When La6RuZn2 (Amm2) is calculated with r2SCAN, the unscreened Drude plasma frequency ħω_p is 1.99 eV, the lowest unscreened intraband plasma energy over electric-field directions is 1.43 eV, the lowest bulk plasmon energy is 11.34 eV, the −ε′/ε″ (633 nm) is 0.48, the solar absorptance αs (opaque) is 33 % and the fraction of daylight transmitted by a 10-nm-thick film is 23 %. When hexagonal Au5Y3 (P-62m, #189) is calculated with r2SCAN, the (ρλ)_max (worst transport axis) is 24.8 ×10⁻¹⁶ Ω m². We ran HSE06 on trigonal GeI2Pm2 (P-3m1, #164) (remark: 4f levels left out) and found that its calculated bandgap is 0.4 eV. We ran r2SCAN+rVV10 on orthorhombic La3PtSe2 (Immm, #71) and found that its interband ε2 at 3 eV is 3.9 and its interband ε2 at 5 eV is 9.5. When monoclinic As2K4O5 (Cm, #8) is calculated with r2SCAN shifted to the HSE06 gap, the n∞ is 1.70, the electronic part of the relative permittivity (εel) is 2.89, the real part of the complex refractive index at 589 nm is 1.74, the optical birefringence (λ → ∞) is 0.068, the birefringence at a wavelength of 589 nm is 0.082 and the Abbe coefficient is 28. We ran r2SCAN+U on orthorhombic CuMgO4Pt (Imma, #74) and found that its Cu 3d orbital occupancy per atom is 9.2, its DOS-weighted average of E − E_VBM over occupied Cu 3d states is -4.10 eV, its Pt 5d orbital occupancy per atom is 7.6, its DOS-weighted average of E − E_VBM over occupied Pt 5d states is -4.09 eV, its O 2p orbital occupancy per atom is 5.1 and its DOS-weighted average of E − E_VBM over occupied O 2p states is -3.97 eV. When rhombohedral Na2O6RuTe (R3, #146) is calculated with r2SCAN, the heat of formation is -1.5 eV/atom. When monoclinic HfN4ScY2 (P2/m, #10) is calculated with r2SCAN, the unscreened Drude plasma frequency ħω_p is 5.01 eV, the lowest unscreened intraband plasma energy over electric-field directions is 4.87 eV, the lowest bulk plasmon energy is 1.84 eV, the interband absorption onset energy is 0.55 eV, the width of the transparency window above the plasmon is 0.79 eV and the solar absorptance αs (opaque) is 48 %.